Computed values

At the DD-r2SCAN level, N on O's site in monoclinic HfO2 (P21/c) (on the O site with 3 Hf neighbours at a mean 2.08 Å, net spin 1 μB at charge +2 and 0 μB at charge +1, in a metastable form at charge +2) (remark: one charge is never the lowest (negative U); such values missed their lab check) shows a vertical emission energy if radiative (electron capture at charge +2) of 3.10 eV and a vertical photoionization energy (electron release from charge +1) of 5.91 eV.